DFT results

crystal & system & theory & remark & ETS relative to the gas-phase reactant [eV] \\
\hline
MoCl5* → MoCl4* + Cl* on Mo(110) precovered with 3.6 CH3/nm² & in-plane cell area 1.12 nm² & rev-vdW-DF2 & this method missed its lab check on clean surfaces' barriers; the saddle has no imaginary mode on a rigid slab; the layer rearranges into a higher form than its reference, and a lower one may exist & -5.95 \\